Crystal  Space group  Case  Theory  Remark  Volume [Å³ per atom]
AsIn<sub>3</sub>P<sub>2</sub>  P3m1  P3m1 ordering, 17% unlike pairs  GFN1-xTB (tight binding)  -  27.1
ordered CdS<sub>0.5</sub>Se<sub>0.5</sub>  P3m1  +1% axial strain in the [0001] direction  Stillinger-Weber (force field)  -  26.4
ordered Sn<sub>0.5</sub>Ge<sub>0.5</sub>  I-4m2  +1.2% axial strain in the [110] direction  GFN1-xTB (tight binding)  -  20.1
spinel MnNi<sub>2</sub>O<sub>4</sub>  -  -  SevenNet-l3i5 (machine-learned potential)  not the ground state  10.4
Ba<sub>4</sub>CdO<sub>5</sub>  I4/mmm  -  SevenNet-0+D3(BJ) (machine-learned potential)  -  20.0
InAl2As3  P3m1  -  MACE-MPA-0 (machine-learned potential)  -  25.2
ordered In<sub>0.125</sub>Ga<sub>0.75</sub>Al<sub>0.125</sub>N  P-42m  -1.2% isotropic strain within the (001) plane  GFN1-xTB (tight binding)  -  13.2
BiHf<sub>2</sub>NaO<sub>6</sub>  P4/mmm  P = 5 GPa  DFT (r2SCAN)  -  13.1